DFT results

amorphous HfO2 with 6.7 F/nm², reaction HfH* + 3 F* → Hf vacancy + HfHF3(g) at a top Hf atom (originally bonded to 5 F and 1 O), 1.19 nm² cell by RPBE//r²SCAN+rVV10 (remark: not checked against measurements; one patch of a glass that a learned potential made; the surface is metastable, as it has a lower form) -> E_des of the etch product 1.73 eV
bare alpha-Al2O3(0001), reaction Al(HCOO)3* + 3 H* (on O) → Al vacancy holding 3 H + Al(HCOO)3(g) at a top Al atom (originally bonded to 3 O), 1.37 nm² cell by HSE06-D3(BJ)//r²SCAN+rVV10 (remark: not checked against measurements) -> E_des of the etch product 6.14 eV
F-terminated wurtzite ZnO(10-10) with 11.9 F/nm², reaction Zn(CH3CN)2* + 2 F* → Zn vacancy + ZnF2(CH3CN)2(g) at a top Zn atom (originally bonded to 4 F and 1 O), 1.34 nm² cell by ωB97M-V//r²SCAN+rVV10 (remark: not checked against measurements; the surface is metastable, as it has a lower form) -> E_des of the etch product 3.45 eV
LaCl3(10-10) surface, reaction La* + 3 Cl* → La vacancy + LaCl3(g) at a top La atom (originally bonded to 8 Cl), 1.96 nm² cell by RPBE//r²SCAN+rVV10 (remark: not checked against measurements) -> E_des of the etch product 2.21 eV
fluorinated β-Ga2O3(010), with 11.6 F per nm², reaction Ga(CH3COO)2* + F* → Ga vacancy + GaF(CH3COO)2(g) at a top Ga atom (originally bonded to 3 F and 2 O), 1.37 nm² cell by HSE06-D3(BJ)//r²SCAN+rVV10 (remark: not checked against measurements; a state may be metastable; the surface is metastable, as it has a lower form) -> E_des of the etch product 5.49 eV
SnF4(001) surface, reaction Sn(HCOO)* + 3 F* → Sn vacancy + SnF3(HCOO)(g) at a top Sn atom (originally bonded to 6 F), 1.65 nm² cell by ωB97M-V//r²SCAN+rVV10 (remark: not checked against measurements) -> E_des of the etch product 4.11 eV
HfF4(100) with one added HfF4 unit, reaction Hf(PMe3)2* + 4 F* → HfF4(PMe3)2(g) at the added Hf atom (originally bonded to 6 F), 1.52 nm² cell by ωB97M-V//r²SCAN+rVV10 (remark: not checked against measurements; a state may be metastable) -> E_des of the etch product 3.14 eV
m-ZrO2(-111) fluorinated to 18.0 F per nm², reaction Zr(acac)4* → Zr vacancy + Zr(acac)4(g) at a top Zr atom (originally bonded to already come out onto the surface, 6.4 Å from its site, and has 6 F), in a rebuilt form of the surface, 1.33 nm² cell by r²SCAN+rVV10 (remark: not checked against measurements; a state may be metastable; crowded by its periodic images; includes a rearrangement of the surface; the surface has many rebuilt forms, and lower ones may exist; the surface is metastable, as it has a lower form) -> E_des of the etch product 3.40 eV
fivefold-coordinated site on the α-AlF3 (01-12) surface, reaction Al(NMe2)* + 2 F* → Al vacancy + AlF2(NMe2)(g) at a top Al atom (originally bonded to 5 F), 1.92 nm² cell by rev-vdW-DF2//r²SCAN+rVV10 (remark: not checked against measurements; a state may be metastable) -> E_des of the etch product 4.44 eV
YF3(010) surface, reaction YCl3* → Y vacancy + YCl3(g) at a top Y atom (originally bonded to 8 F), 1.66 nm² cell by RPBE//r²SCAN+rVV10 (remark: not checked against measurements) -> E_des of the etch product 2.78 eV
LaF3(0001) surface, reaction La(CH3)2* + F* → La vacancy + LaF(CH3)2(g) at a top La atom (originally bonded to 9 F), 1.33 nm² cell by rev-vdW-DF2//r²SCAN+rVV10 (remark: not checked against measurements) -> E_des of the etch product 5.02 eV
LiF(100) surface, reaction Li(NMe3)* + F* → Li vacancy + LiF(NMe3)(g) at a top Li atom (originally bonded to 5 F), 1.18 nm² cell by r²SCAN+rVV10 (remark: not checked against measurements) -> E_des of the etch product 3.87 eV
InF3(01-12) surface, reaction In(acac)3* → In vacancy + In(acac)3(g) at a top In atom (originally bonded to 6 F), 1.17 nm² cell by HSE06-D3(BJ)//r²SCAN+rVV10 (remark: not checked against measurements; a state may be metastable; crowded by its periodic images) -> E_des of the etch product 2.47 eV
MgCl2(10-14) surface, reaction Mg(OiPr)2* → Mg vacancy + Mg(OiPr)2(g) at a top Mg atom (originally bonded to 5 Cl), 1.56 nm² cell by RPBE//r²SCAN+rVV10 (remark: not checked against measurements) -> E_des of the etch product 1.98 eV
Rh(111) + adatom, reaction Rh(hfac)2* → Rh(hfac)2(g) at the added Rh atom (originally bonded to 3 Rh), 1.55 nm² cell by RPBE//r²SCAN+rVV10 (remark: not checked against measurements; crowded by its periodic images; its electronic state is in doubt; r2SCAN+rVV10's magnetism here may be an artefact) -> E_des of the etch product -0.40 eV
5-fold site on the ScF3(100) surface, reaction ScCl3* → Sc vacancy + ScCl3(g) at a top Sc atom (originally bonded to 5 F), 1.62 nm² cell by r²SCAN+rVV10 (remark: not checked against measurements; a state may be metastable; the vacancy's form may be peculiar to r2SCAN+rVV10) -> E_des of the etch product 5.15 eV
Ru(0001) + adatom, reaction RuCl2(CO)* → RuCl2(CO)(g) at the added Ru atom (originally bonded to 3 Ru), 1.57 nm² cell by r²SCAN+rVV10 (remark: not checked against measurements; a state may be metastable; another spin state is close in energy) -> E_des of the etch product 4.74 eV
F-terminated bixbyite Y2O3(111) (3.1 F nm⁻²), reaction Y* + 3 F* → Y vacancy + YF3(g) at a top Y atom (originally bonded to 3 O and 3 F), 1.94 nm² cell by ωB97M-V//r²SCAN+rVV10 (remark: not checked against measurements) -> E_des of the etch product 9.01 eV
amorphous-phase AlOF, reaction AlCl2* + F* → Al vacancy + AlFCl2(g) at a top Al atom (originally bonded to 4 F and 2 O), in a rebuilt form of the surface, 1.39 nm² cell by rev-vdW-DF2//r²SCAN+rVV10 (remark: not checked against measurements; a state may be metastable; one site of one small amorphous model) -> E_des of the etch product 4.44 eV
NiCl2(10-14), reaction Ni(N2H4)2* + 2 Cl* → Ni vacancy + NiCl2(N2H4)2(g) at a top Ni atom (originally bonded to 5 Cl), 1.44 nm² cell by r²SCAN+rVV10 (remark: not checked against measurements; another spin state is close in energy) -> E_des of the etch product 3.72 eV
Cu(111) + adatom, reaction Cu(Me2amd)* → Cu(Me2amd)(g) (Me2amd = N,N'-dimethylacetamidinate) at the added Cu atom (originally bonded to 3 Cu), 1.37 nm² cell by r²SCAN+rVV10 (remark: not checked against measurements) -> E_des of the etch product 3.60 eV
ZnF2(110), reaction ZnCl2* → Zn vacancy + ZnCl2(g) at a top Zn atom (originally bonded to 5 F), 1.65 nm² cell by HSE06-D3(BJ)//r²SCAN+rVV10 (remark: not checked against measurements; a state may be metastable) -> E_des of the etch product 2.82 eV
amorphous-phase ZrF4, reaction Zr* + 4 F* → Zr vacancy + ZrF4(g) at a top Zr atom (originally bonded to 6 F), 1.39 nm² cell by r²SCAN+rVV10 (remark: not checked against measurements; one site of one small amorphous model) -> E_des of the etch product 2.97 eV
m-ZrO2(-111) fluorinated to 18.0 F per nm², reaction Zr(CH3)* + 3 F* → Zr vacancy + ZrF3(CH3)(g) at a top Zr atom (originally bonded to already come out onto the surface, 6.4 Å from its site, and has 6 F), in a rebuilt form of the surface, 1.33 nm² cell by r²SCAN+rVV10 (remark: not checked against measurements; includes a rearrangement of the surface; the surface has many rebuilt forms, and lower ones may exist; the surface is metastable, as it has a lower form) -> E_des of the etch product 2.56 eV
5-fold site on the GaF3(01-12) surface, reaction Ga* + 3 F* → Ga vacancy + GaF3(g) at a top Ga atom (originally bonded to 5 F), 2.01 nm² cell by r²SCAN+rVV10 (remark: not checked against measurements) -> E_des of the etch product 4.76 eV
rutile SnO2(110) fluorinated to a coverage of 9.3 F atoms/nm², reaction Sn(hfac)* + 3 F* → Sn vacancy + SnF3(hfac)(g) at a top Sn atom (originally bonded to 5 O and 1 F), 1.29 nm² cell by HSE06-D3(BJ)//r²SCAN+rVV10 (remark: not checked against measurements; sensitive to the slab's thickness) -> E_des of the etch product 5.18 eV
MgF2(110) surface, reaction Mg(NMe2)2* → Mg vacancy + Mg(NMe2)2(g) at a top Mg atom (originally bonded to 5 F), 1.58 nm² cell by RPBE//r²SCAN+rVV10 (remark: not checked against measurements; a state may be metastable) -> E_des of the etch product 1.35 eV
MnCl2(10-14) surface, reaction Mn(acac)2* → Mn vacancy + Mn(acac)2(g) at a top Mn atom (originally bonded to 5 Cl), 1.58 nm² cell by ωB97M-V//r²SCAN+rVV10 (remark: not checked against measurements) -> E_des of the etch product 2.70 eV
AgCl(100) surface, reaction Ag(SMe2)* + Cl* → Ag vacancy + AgCl(SMe2)(g) at a top Ag atom (originally bonded to 4 Cl), 1.81 nm² cell by r²SCAN+rVV10 (remark: not checked against measurements; the whole slab distorted, so it may not be the real surface) -> E_des of the etch product 2.44 eV
HfF4(100), reaction Hf(C2H5)* + 3 F* → Hf vacancy + HfF3(C2H5)(g) at a top Hf atom (originally bonded to 6 F), 1.52 nm² cell by HSE06-D3(BJ)//r²SCAN+rVV10 (remark: not checked against measurements) -> E_des of the etch product 3.38 eV
fluorinated anatase TiO2(101) at 10.3 F/nm², reaction Ti(hfac)2* + 2 F* → Ti vacancy + TiF2(hfac)2(g) at a top Ti atom (originally bonded to 4 O and 2 F), 1.16 nm² cell by r²SCAN+rVV10 (remark: not checked against measurements; a state may be metastable; crowded by its periodic images) -> E_des of the etch product 2.44 eV